Calculated properties

Formula; Symmetry; System; Method; Largest atomic spin magnetic moment [μB]
(110)-oriented Li2UBr6 surface; C2/m; 11.3 Å film; HISS; 1.904